Simulation summary

PBE0 run on rhombohedral Zn3Mg2SSe4 (R3m, rhombohedral) (remark: without LO-TO splitting) finished: highest optical phonon frequency at Γ = 338 1/cm
GGA-PBEsol run on rhombohedral GaTi6O (R-3, rhombohedral) (remark: without LO-TO splitting) finished: highest optical phonon frequency at Γ = 553 1/cm